Computed values

Crystal & Symmetry & Theory & Result \\
\hline
SiNF & P6$_{3}$mc, #186 & r²SCAN+rVV10 & crystal density 2.99 g/cm³; ΔE vs. competing phases 117 meV/atom; E$_{coh}$ 5.61 eV atom⁻¹ \\
NbTa$_{4}$Ti$_{3}$Gd$_{4}$Ca$_{3}$NaO$_{28}$ & P2/m, #10 & r²SCAN & crystal density 6.58 g/cm³; E$_{coh}$ 6.92 eV atom⁻¹ \\